{"formula": "RuAl (ruthenium monoaluminide)", "sg": "Pm-3m", "case": "Ca diffusing by the vacancy mechanism, substitutional on the Al site, paired with an Al vacancy, chemical potentials limited by the elemental phases or spontaneous vacancy formation, competing compounds neglected", "xc": "optB86b-vdW on r2SCAN geometries", "remark": "the same calculation in r2SCAN missed its lab check; an upper bound; the vacancy wasn't relaxed in its final electronic state; diffusion in real samples may be far faster", "activation energy of diffusion with equilibrium vacancies (Ru-rich) [eV]": 5.26, "activation energy of diffusion with equilibrium vacancies (Al-rich) [eV]": 6.51}